When ScNbCo4 [F-43m] is calculated with PBEsol+DMFT, the largest paramagnetic-state d-shell local moment at long times is 0.230 Bohr magnetons and the largest instantaneous d-shell magnetic moment is 1.774 Bohr magnetons.

We ran PBEsol+DMFT on cubic perovskite BaNbO3 [Pm-3m] and found that its largest paramagnetic-state d-shell local moment at long times is 0.196 Bohr magnetons and its largest instantaneous d-shell magnetic moment is 1.488 Bohr magnetons.

We ran PBEsol+DMFT on CoNi2InSb [P-6m2] and found that its largest paramagnetic-state d-shell local moment at long times is 0.222 Bohr magnetons, its largest instantaneous d-shell magnetic moment is 1.347 Bohr magnetons and its quasiparticle mass enhancement is 1.481.

We ran PBEsol+DMFT on arsenic at the germanium position in L12 Fe3Ge (1 in 8) and found that its largest paramagnetic-state d-shell local moment at long times is 1.792 Bohr magnetons and its largest instantaneous d-shell magnetic moment is 2.328 Bohr magnetons.

When tungsten at the molybdenum position in TiV2MoN4 [P3m1] (1 in 4) is calculated with PBEsol+DMFT, the largest paramagnetic-state d-shell local moment at long times is 0.268 Bohr magnetons and the largest instantaneous d-shell magnetic moment is 1.782 Bohr magnetons.

We ran PBEsol+DMFT on CoS2O6F2 [P-3] and found that its largest paramagnetic-state d-shell local moment at long times is 2.876 Bohr magnetons and its largest instantaneous d-shell magnetic moment is 2.898 Bohr magnetons.

We ran PBEsol+DMFT on bromine at the carbon position in Ti3AlC [R-3m] (1 in 7) and found that its largest paramagnetic-state d-shell local moment at long times is 0.196 Bohr magnetons and its largest instantaneous d-shell magnetic moment is 1.663 Bohr magnetons.

When vanadium at the zirconium position (site 1 of 2) in ordered ZrIn0.5Al0.5 [I-4m2] (1 in 18) is calculated with PBEsol+DMFT, the largest paramagnetic-state d-shell local moment at long times is 0.790 Bohr magnetons and the largest instantaneous d-shell magnetic moment is 2.206 Bohr magnetons.

We ran PBEsol+DMFT on ScTi2Zn6 [P6/mmm] and found that its largest paramagnetic-state d-shell local moment at long times is 0.526 Bohr magnetons, its largest instantaneous d-shell magnetic moment is 1.818 Bohr magnetons and its quasiparticle mass enhancement is 1.345.

We ran PBEsol+DMFT on Rh4Co [C2/m] and found that its largest paramagnetic-state d-shell local moment at long times is 0.941 Bohr magnetons, its largest instantaneous d-shell magnetic moment is 1.738 Bohr magnetons and its quasiparticle mass enhancement is 1.673.

We ran PBEsol+DMFT on β-Co2As2O7(110) (9.9 Å film) and found that its largest paramagnetic-state d-shell local moment at long times is 2.932 Bohr magnetons and its largest instantaneous d-shell magnetic moment is 2.947 Bohr magnetons.

We ran PBEsol+DMFT on Cd substituting for Cu (site 1 of 2) in AgCu2O4 [P-1] (25% Cd) and found that its largest paramagnetic-state d-shell local moment at long times is 0.598 Bohr magnetons and its largest instantaneous d-shell magnetic moment is 0.906 Bohr magnetons.

When tin at the nickel position in trirutile-type NiTa2O6 (1 in 4) is calculated with PBEsol+DMFT, the largest paramagnetic-state d-shell local moment at long times is 1.881 Bohr magnetons and the largest instantaneous d-shell magnetic moment is 1.922 Bohr magnetons.

We ran PBEsol+DMFT on TiAuIn2 [P4/mmm] and found that its largest paramagnetic-state d-shell local moment at long times is 0.267 Bohr magnetons, its largest instantaneous d-shell magnetic moment is 1.712 Bohr magnetons and its quasiparticle mass enhancement is 1.235.

We ran PBEsol+DMFT on Se substituting for S (next to 2 Cr, 1 Ga and 1 Ti) in Ti2Cr2GaS8 [Imm2] (1 in 16) and found that its largest paramagnetic-state d-shell local moment at long times is 3.010 Bohr magnetons and its largest instantaneous d-shell magnetic moment is 3.257 Bohr magnetons.

When corundum-type V2O3 [R-3c] is calculated with PBEsol+DMFT, the largest paramagnetic-state d-shell local moment at long times is 1.625 Bohr magnetons and the largest instantaneous d-shell magnetic moment is 2.060 Bohr magnetons.

We ran PBEsol+DMFT on NiZnAs [F-43m] and found that its largest paramagnetic-state d-shell local moment at long times is 0.042 Bohr magnetons and its largest instantaneous d-shell magnetic moment is 0.945 Bohr magnetons.

When Ti3CrCN3 [R3m] is calculated with PBEsol+DMFT, the largest paramagnetic-state d-shell local moment at long times is 1.968 Bohr magnetons and the largest instantaneous d-shell magnetic moment is 2.477 Bohr magnetons.

We ran PBEsol+DMFT on magnesium at the gold position in TiAu2 [I4/mmm] (10% Mg) and found that its largest paramagnetic-state d-shell local moment at long times is 0.622 Bohr magnetons and its largest instantaneous d-shell magnetic moment is 1.739 Bohr magnetons.

When BaMnFeP2(100) [I-4m2] (7.6 Å film) is calculated with PBEsol+DMFT, the largest paramagnetic-state d-shell local moment at long times is 3.233 Bohr magnetons and the largest instantaneous d-shell magnetic moment is 3.433 Bohr magnetons.

When RuO3(11-20) [P6322] (7.1 Å film) is calculated with PBEsol+DMFT, the largest paramagnetic-state d-shell local moment at long times is 0.241 Bohr magnetons, the largest instantaneous d-shell magnetic moment is 1.665 Bohr magnetons and the quasiparticle mass enhancement is 1.147.

We ran PBEsol+DMFT on Li substituting for Mo in TaMoN [P4/nmm] (1 in 8) and found that its largest paramagnetic-state d-shell local moment at long times is 0.086 Bohr magnetons and its largest instantaneous d-shell magnetic moment is 1.731 Bohr magnetons.

When V2CoNiSi2(11-20) [R-3m] (5.7 Å film) is calculated with PBEsol+DMFT, the largest paramagnetic-state d-shell local moment at long times is 2.326 Bohr magnetons and the largest instantaneous d-shell magnetic moment is 2.849 Bohr magnetons.

When Hf2NiAs [P21/m] is calculated with PBEsol+DMFT, the largest paramagnetic-state d-shell local moment at long times is 0.054 Bohr magnetons, the largest instantaneous d-shell magnetic moment is 1.053 Bohr magnetons and the quasiparticle mass enhancement is 1.082.